Computed values

Formula  Space group  System  Functional  Remark  ⁶⁹Ga isotropic hyperfine coupling [MHz]  Axial hyperfine coupling constant b of ⁶⁹Ga (with A∥ = a + 2b) [MHz]
wurtzite gallium(III) nitride  P6₃mc, hexagonal  rhodium on the gallium site, charge +1, spin 1/2, about C1 symmetry, nucleus: Ga with 4 N at 1.93 to 1.94 Å, 3.27 Å from the atom with the most spin  DD-PBE0 on HSE06 geometries  the isotropic part lacks core polarization  22.0  4.09
monoclinic gallia  -  aluminum on the gallium site next to zinc on the gallium site, charge 0, spin 1/2, on the Ga site with 4 O at a mean 1.84 Å and the Ga site with 6 O at a mean 2.00 Å, about C1 symmetry, nucleus: Ga with 4 O at 1.81 to 1.91 Å, 1.91 Å from the atom with the most spin  DD-PBE0 on HSE06 geometries  the isotropic part lacks core polarization  -65.2  -1.16
zinc-blende GaAs  F-43m  interstitial Ti, charge +1, spin 3/2, about Td symmetry, nucleus: Ga with 4 As at 2.39 to 2.53 Å and 1 Ti at 2.63 Å, 2.63 Å from the atom with the most spin, mean of 4 alike  PBEsol on HSE06 geometries  the isotropic part lacks core polarization  28.5  3.95